Simulation summary

r2SCAN gives hexagonal As2 Zn1 Zr6 (P-62m) a calculated band gap of 0.00 eV.
r2SCAN+rVV10 gives triclinic C12H18N2O3S (P-1) a shear modulus of 4.4 GPa, a Young's modulus of 11.7 GPa, a Poisson ratio of 0.31, a density of 1.42 g/cm³, a hydrostatic bulk modulus of 10.0 GPa and a universal anisotropy index of 7.2.
r2SCAN predicts that cubic Au1 Ca2 Pt1 (Fm-3m) has a volume of 22.1 Å³ per atom.
r2SCAN predicts that orthorhombic Am1 F6 K2 (Immm) has a formation energy of -3.42 eV per atom.